Simulation summary

At the DFT-PBEsol level, AgPtCuAl5 (P4mm) (remark: doubtful: two programs disagree under PBEsol) shows an index of refraction at 193 nm of 0.966.
At the DFT-r2SCAN level, inverse perovskite Sr3GeO (Pnma) (at 2 GPa) shows an index of refraction at 193 nm of 1.203 and a k (193 nm) of 1.268.